Calculated properties

Formula; Space group; System; experiment; Method; Remark; Result
Al2PSb; R3m; -; -; MS0; -; mean atomic volume 24.9 Å^3/atom
Ti4Nb4Se3S; I4mm; -; -; vdW-DF-cx; -; mean density of states in a window of roughly ±0.4 eV centred on EF 0.664 states/eV per atom
1T-hafnium disulfide; P-3m1; +1.5% biaxial strain in the (0001) plane, other dimensions held; unstrained HfS2 (P-3m1): band gap 1.96 eV (indirect); HSE06+D3(BJ); -; computed band gap 1.69 eV
Be2CuScTe4 (beryllium copper scandium telluride); I-42m; -; -; PET-OMat-S (machine-learned potential); -; min. optical phonon freq. at Γ (imag. as negative) 63.57 cm^-1
BaScSb (barium scandium antimonide); P4/nmm; -; -; hybrid DFT (HSE06); doubtful: it includes the strain energy of another functional's geometry; E_form -0.89 eV atom⁻¹
Ag2InGaSeTe3; P1; -; -; DFT (PBEsol); -; E_form -0.26 eV atom⁻¹
CaTaNO2; P4mm; -; -; mBJ; -; CBM effective mass 0.72 mₑ
Os2B3; P63/mmc; -; -; DFT (PBEsol); -; "mean density of states in a window of roughly ±0.2 eV centred on EF 0.188 states/eV per atom; Voigt–Reuss–Hill shear modulus 214.7 GPa; E_Hill 538.3 GPa; second-order elastic constant C11 562.7 GPa; second-order elastic constant C12 212.9 GPa; second-order elastic constant C13 219.1 GPa"
Nb2MoPt intermetallic; Fm-3m; -; -; DFT (PBEsol); -; "mean density of states in a window of roughly ±0.2 eV centred on EF 1.239 states/eV per atom; mean magnitude of the group velocity on the Fermi surface 3.223 10⁵ m/s; Voigt–Reuss–Hill shear modulus 52.14 GPa; E_Hill 145.9 GPa; second-order elastic constant C11 268.1 GPa; second-order elastic constant C12 226.6 GPa"
ScInAl2N4 (scandium indium aluminum nitride); R3m; -; -; DFT (PBEsol); -; compression modulus 223 GPa
LaLu2Cu intermetallic; P4mm; -; -; DFT (r2SCAN); -; "ρ 8.598 g/cm^3; average nearest-neighbour interatomic distance 3.103 angstrom; unit-cell parameter a 3.487 angstrom; length of lattice vector c 8.772 angstrom; mean first-shell distance ⟨R⟩ for the Lu site 3.415 angstrom"
Sc2CoNi5B4 (scandium cobalt nickel boride); Cmmm; -; -; r²SCAN+rVV10; -; mean density of states in a window of roughly ±0.4 eV centred on EF 0.461 states/eV per atom